rhombohedral H2TaNbSe6 (space group R3) / PBE+D3(BJ) / enthalpy of formation -0.3 eV/atom
TiWS3Se (space group P3m1) / LDA / enthalpy of formation -1.2 eV/atom
trigonal HfTiNbN3 (space group P3m1) / LDA / enthalpy of formation -1.9 eV/atom
monoclinic SnSi2O6 (space group C2) / r²SCAN (remark: doubtful: it includes the strain energy of another functional's geometry) / enthalpy of formation -2.5 eV/atom
cubic BaSrNiAsO6 (space group F-43m) / GGA-PBE (remark: doubtful: it includes the strain energy of another functional's geometry) / enthalpy of formation -1.7 eV/atom
SnBi2Te4, 2D slab / PET-OMat-S (machine-learned potential) / enthalpy of formation -0.2 eV/atom
orthorhombic ZnSnN2 (space group Pna2_1) / PBE+D3(BJ) (remark: doubtful: it includes the strain energy of another functional's geometry) / enthalpy of formation 0.0 eV/atom
monoclinic SnSiSe4 (space group C2) / GGA-PBEsol / enthalpy of formation -0.2 eV/atom
monoclinic Y2Sc2InN5 (space group C2/m) / r²SCAN / enthalpy of formation -1.6 eV/atom
rhombohedral BaHfCCl (space group R3m) / GGA-PBEsol / enthalpy of formation -1.0 eV/atom
trigonal MgSiNSb (space group P3m1) / SevenNet-0+D3(BJ) (machine-learned potential) (remark: doubtful: it relaxed to a cell whose proportions differ from the given one's by over 8%) / enthalpy of formation -0.4 eV/atom
cubic Cs2PtAuF6 (space group Fm-3m) / BLYP (remark: doubtful: it includes the strain energy of another functional's geometry) / enthalpy of formation -1.8 eV/atom
PbCaZr2O6 (space group P4/mmm) / MACE-MPA-0 (machine-learned potential) / enthalpy of formation -2.9 eV/atom
rhombohedral TiFeI6 (space group R3) / rVV10 / enthalpy of formation -0.9 eV/atom
InCuGa2O4 (space group P-6m2) / MACE-MPA-0+D3(BJ) (machine-learned potential) / enthalpy of formation -1.6 eV/atom
TiNbCAs (space group R3m) / r²SCAN (remark: doubtful: it includes the strain energy of another functional's geometry) / enthalpy of formation -0.8 eV/atom